Calculated properties

Crystal & Space group & Theory & Result \\
\hline
Ga2AlCrSe6 & C2/c & r2SCAN & electron effective mass at 11° from the normal to the ab plane 1.4 m0; electron m* at 11° relative to the a axis 1.9 m0; electron effective mass along b 2.8 m0 \\
K2NdSmS4 & P2/m, #10 & r²SCAN+rVV10 & electron m* at 5° relative to the a axis 0.52 m0; electron effective mass along b 0.53 m0; electron effective mass at 5° from the normal to the ab plane 0.75 m0 \\
CsRhF4 & P-1 & r2SCAN & electron effective mass at 13° from [011] 10 m0; electron effective mass at 26° from [110] 20 m0; electron effective mass at 12° from [1−11] 41 m0 \\
CsLa2Ag3S5 & Cmcm, #63 & r²SCAN+rVV10 & electron effective mass along b 0.31 m0; electron mass parallel to the a-axis 0.35 m0; conduction-band effective mass along c 0.36 m0 \\
Cu5ScS4 & Immm, #71 & r2SCAN & electron mass parallel to the a-axis 0.36 m0; electron effective mass along b 1.7 m0; conduction-band effective mass along c 3.7 m0 \\
RbTlWCl6 & P-31c, #163 & r²SCAN+U+rVV10 & electron effective mass in the ab plane 3.6 m0 \\
PaNF & R-3m, #166 & r2SCAN & electron effective mass in the ab plane 8.1 m0; conduction-band effective mass along c 10 m0 \\
Na2HgGeO4 & Pmn2_1, #31 & r2SCAN & electron mass parallel to the a-axis 0.27 m0; conduction-band effective mass along c 0.40 m0; electron effective mass along b 0.44 m0 \\
Li4RhOsO6 & C2, #5 & r2SCAN & electron mass parallel to the a-axis 2.3 m0; electron effective mass along b 2.4 m0 \\
K2Mn2C12O12·2H2O & P2_1/c, #14 & r²SCAN+rVV10 & electron effective mass at 2° from the normal to the ab plane 33 m0; electron effective mass along b 38 m0 \\
CaAgZnF6 & P4_2nm, #102 & r2SCAN & electron effective mass in the ab plane 13 m0; conduction-band effective mass along c 31 m0 \\
Gd2(CN2)NI & Cmmm, #65 & r2SCAN & electron effective mass along b 0.63 m0; conduction-band effective mass along c 0.78 m0; electron mass parallel to the a-axis 1.5 m0 \\
InSnBr2F & P2_1/m, #11 & r²SCAN+rVV10 & electron effective mass along b 0.30 m0; electron effective mass at 14° from [10−1] 0.45 m0; electron effective mass at 11° from [101] 0.52 m0 \\
CoH10As4O16 & P-1, #2 & r²SCAN+U+rVV10 & electron effective mass at 29° from [111] 0.47 m0; electron effective mass at 17° from [1−11] 0.51 m0; electron effective mass at 17° from [10−1] 0.54 m0 \\
AgB2AsO6 & C2/c & r²SCAN+rVV10 & electron effective mass at 13° from the normal to the ab plane 0.62 m0; electron effective mass along b 0.63 m0; electron m* at 13° relative to the a axis 0.89 m0 \\
La3Ge6N11 & P4bm, #100 & r2SCAN & electron effective mass in the ab plane 1.8 m0; conduction-band effective mass along c 1.1 m0 \\
KNaReCl6 & P-31c, #163 & r²SCAN+rVV10 & electron effective mass in the ab plane 13 m0; conduction-band effective mass along c 28 m0 \\
melilite-type Ho2Be2GeO7 & - & r2SCAN & electron effective mass in the ab plane 0.46 m0; conduction-band effective mass along c 0.59 m0 \\
RbLiPuBr5 & C2/c & r²SCAN+rVV10 & electron mass 2° off the c-axis 10 m0 \\
CsPrTiSe4 & P2_1/m, #11 & r²SCAN+rVV10 & electron effective mass along b 0.96 m0; electron m* at 21° relative to the a axis 4.3 m0; [101]-direction electron mass 6.3 m0 \\
AgCrTeO6 & Cc, #9 & r2SCAN & electron eff. mass (24° off the (100) normal) 1.0 m0; electron effective mass at 4° from [10−1] 2.1 m0; electron effective mass along b 4.5 m0 \\
Ba3W2O9 & R-3c, #167 & r2SCAN & electron effective mass in the ab plane 7.4 m0; conduction-band effective mass along c 1.9 m0 \\
KNaI2 & R-3m & r²SCAN+rVV10 & electron effective mass in the ab plane 0.32 m0; conduction-band effective mass along c 0.31 m0 \\
Zn2(BO3)(OH) & P2_1, #4 & r2SCAN & [10−1]-direction electron mass 0.49 m0; effective electron mass m*e (⊥ to that direction) 0.47 m0 \\
ErCrO4(OH) & P21/c & r2SCAN & electron m* at 12° relative to the a axis 8.3 m0; electron effective mass along b 14 m0; electron effective mass at 12° from the normal to the ab plane 24 m0 \\
Li2PbGeSe2S2 & C2, #5 & r2SCAN & electron effective mass at 4° from the normal to the ab plane 0.29 m0; electron effective mass along b 0.58 m0; electron m* at 4° relative to the a axis 0.96 m0 \\
TlLaSiS4 & P21 & r²SCAN+rVV10 & electron effective mass along b 0.80 m0; electron effective mass at 15° from [10−1] 0.90 m0; [101]-direction electron mass 1.7 m0 \\
MgMn2O(PO4)2 & Pnma, #62 & r²SCAN+U & electron effective mass along b 0.56 m0; conduction-band effective mass along c 2.6 m0 \\
Tl3Sm2DyS6 & C2/m & r²SCAN+rVV10 & electron mass parallel to the a-axis 0.62 m0; electron effective mass along b 0.66 m0; electron effective mass perpendicular to the ab plane 6.5 m0 \\
BaHfSi3O9 & P-6c2, #188 & r2SCAN & electron effective mass in the ab plane 0.85 m0; conduction-band effective mass along c 0.47 m0 \\
CoSi64 & R-3m, #166 & r2SCAN & electron effective mass in the ab plane 0.62 m0; conduction-band effective mass along c 0.41 m0 \\
NiGeS & Pca2_1, #29 & r2SCAN & conduction-band effective mass along c 0.84 m0; electron mass parallel to the a-axis 0.95 m0; electron effective mass along b 0.96 m0 \\